Zn₁₁SnMo₁₂O₄₈ (No. 5) / r2SCANh / net magnetic moment: 0.00 μB per atom
Eu3Ge5 (Cmcm) / r2SCAN meta-GGA (remark: the magnetic order is undecided) / net magnetic moment: 0.86 μB per atom